Calculated properties

- tetragonal In₄Sn₅ (#139), neutral In vacancy (V_In), 27-atom cell, In-rich: DFT-r2SCAN defect formation energy 0.21 eV
- Rb2Na3Br5 (C2/m), (010) surface, 4.5 Å film: DFT-HSE06 electron affinity 1.43 eV